Computed values

Ti₄CN (I-4m2, No. 119) was studied in AM05, where its formation energy equals -1.12 eV per atom.
Au₂AgIn (Pmm2, No. 25) was studied in DFT-PBEsol, where its formation energy equals -0.15 eV per atom.